{"formula": "bare Ru(0001) versus amorphous Si3N4 with 4.3 NH2 and 4.3 NH per nm²", "case": "initial uptake of bis(ethylcyclopentadienyl)ruthenium after the inhibitor trimethylamine (100 Pa; a full layer wherever it stays), gas-phase precursor at a pressure of 10 Pa", "xc": "transition-state theory on optB88-vdW//r²SCAN+rVV10 (no better than guessing on published processes)", "remark": "r2SCAN+rVV10 missed its lab check on sticking probabilities; first steps on ideal surfaces, not a film's selectivity; one patch of a glass that a learned potential made; the slab has a lower form; this approach missed its lab check on selectivity; uptake on Ru(0001) is rough; uptake on Si3N4 is rough", "log10 of the uptake rate on Ru(0001) over that on Si3N4 (150 °C)": 12.4, "log10 of the uptake rate on Ru(0001) over that on Si3N4 (250 °C)": 10.0, "log10 of the uptake rate on Ru(0001) over that on Si3N4 (350 °C)": 8.4}